First-principles data

optB88-vdW run on AlGa2In3P6 in No. 6 (remark: doubtful: it includes the strain energy of another functional's geometry) finished: energy of mixing from Ga5AlP6 and In5AlP6 in the Pm structure = 14.51 meV/atom